Q: What does HSE06 hybrid DFT give for Pb4SSe2Te (R3m, #160) (P = 4 GPa)?
A: The lattice constant a is 4.288 Å, the lattice constant c is 41.99 Å, the density is 8.543 g/cm³, the mean distance to the nearest neighbour is 3.005 Å, the shortest distance from S to its first shell of neighbours is 2.941 Å and the longest distance from S to its first shell of neighbours is 2.946 Å.

Q: What does r2SCAN meta-GGA give for CsBrF2 (R-3m, #166) (ε_biax = +1.5% in the (0001) plane)?
A: The lattice constant a is 5.785 Å, the lattice constant c is 10.00 Å, the density is 4.309 g/cm³, the mean distance to the nearest neighbour is 2.235 Å, the shortest distance from Br to its first shell of neighbours is 1.969 Å and the longest distance from Br to its first shell of neighbours is 1.969 Å.

Task: estimate the r2SCAN meta-GGA result for YCoF6 (R-3, #148) (remark: doubtful: two programs disagree under PBEsol).
Answer: lattice constant a 5.369 Å

Q: What does r2SCAN meta-GGA give for CsClF2 (R-3m, #166)?
A: The lattice constant a is 5.018 Å, the lattice constant c is 16.27 Å, the density is 2.896 g/cm³ and the mean distance to the nearest neighbour is 2.155 Å.

Task: estimate the rVV10 result for MoSbBi (I4/mmm) (at 4 GPa).
Answer: lattice constant a 3.248 Å, lattice constant c 28.09 Å, density 9.560 g/cm³, mean distance to the nearest neighbour 2.899 Å, shortest distance from Bi to its first shell of neighbours 3.082 Å and longest distance from Bi to its first shell of neighbours 3.248 Å

Q: What does r2SCAN meta-GGA give for SrAl2C2 (P-3m1) (+0.5% biaxial strain in the (0001) plane)?
A: The lattice constant a is 3.536 Å, the lattice constant c is 6.576 Å, the density is 3.862 g/cm³, the mean distance to the nearest neighbour is 2.246 Å, the shortest distance from C to its first shell of neighbours is 2.096 Å and the longest distance from C to its first shell of neighbours is 2.134 Å.

Task: estimate the r2SCAN meta-GGA result for Ra2Be4AsP3 (Amm2, #38).
Answer: lattice constant a 5.412 Å, lattice constant b 5.410 Å, lattice constant c 13.22 Å, density 5.627 g/cm³ and mean distance to the nearest neighbour 2.486 Å

Q: What does r2SCAN meta-GGA give for SrCu2SiS3Se (P1) (-0.8% biaxial strain in the (001) plane)?
A: The lattice constant a is 5.910 Å, the lattice constant b is 5.944 Å, the lattice constant c is 6.226 Å, the density is 4.106 g/cm³, the mean distance to the nearest neighbour is 2.292 Å and the shortest distance from Se to its first shell of neighbours is 2.282 Å.